DFT results

rearranged form of amorphous HfO2 with F, then modified (added HF: 6.7 per nm²), recoil ejection of HfF5 from the surface, HfF5 incl. shared ligands, outward surface-normal kick, 2 Hf-F, 3 F-Hf surface bonds, Hf 1.62 Å below the top atom, 1.19 nm² cell, 0 K by HSE06 on r2SCAN geometries (remark: not checked against measurements; a learned potential made the glass) => frozen-atom removal energy (to take neutral HfF5 far away with every atom frozen) 12.62 eV
niobium trialuminide (NbAl3) (I4/mmm), vanadium replacing Nb, rich limits from the elemental reference phases or the onset of spontaneous vacancy formation, neglecting secondary compound phases by DFT-r2SCAN (remark: not checked against measurements) => solution energy (Nb-rich, V from bulk V) 0.71 eV, solution energy (Al-rich, V from bulk V) -1.22 eV